Calculated properties

Formula & Space group & System & measured & Functional & Remark & γ_surf [J/m²] \\
\hline
Y2Sc3N5 & Immm & (010) surface, 9.3 Å film & - & optB88-vdW & doubtful: it includes the strain energy of another functional's geometry & 1.30 \\
Sc2InN3 & I4/mmm & (110) surface, 9.1 Å film & - & DFT (LDA) & doubtful: it includes the strain energy of another functional's geometry & 1.28 \\
HfTiN & Pmn2_1, No. 31 & (100) surface plane, film 9.4 angstroms in thickness & - & PET-OMat-S (machine-learned potential) & - & 2.25 \\
Bi2Se & P-3m1, No. 164 & (10-10) surface plane, film 7.2 angstroms in thickness & - & r²SCAN+D3(BJ)-ATM & doubtful: it includes the strain energy of another functional's geometry & 0.50 \\
rutile-type zirconia & - & (100) surface plane, film 12.3 angstroms in thickness & ZrO2 (amorphous): mean surface energy = 0.7 J/m² (surface enthalpy, derived from calorimetric data) & DFT-PBE & - & 1.04 \\
alpha-gallium oxide & R-3c, No. 167 & (0001) surface plane, film 6.7 angstroms in thickness & - & DFT-PBEsol & - & 1.02 \\
Li2CrO3 & C2/c & (001) surface, 9.3 Å film & - & PBE+U & doubtful: it includes the strain energy of another functional's geometry & 1.39 \\
tungsten & - & (110) surface plane, film 13.4 angstroms in thickness & W (bcc, Im-3m): mean surface energy = 2.8 J/m² & RPBE & doubtful: it includes the strain energy of another functional's geometry & 3.04 \\
NiRhCuAl & Pmm2, No. 25 & (110) surface plane, film 4.3 angstroms in thickness & - & MACE-MPA-0 (machine-learned potential) & - & 1.30 \\
AuTeI & P2_1/c, No. 14 & (001) surface plane, film 14.3 angstroms in thickness & - & DFT-r2SCAN & - & 0.19 \\
WMoN2 & P3m1 & (11-20) surface, 4.4 Å film & - & DFT-PBEsol & - & 1.62 \\
hcp yttrium & P6_3/mmc, No. 194 & (11-20) surface plane, film 5.4 angstroms in thickness & - & MEAM (force field) & - & 1.63 \\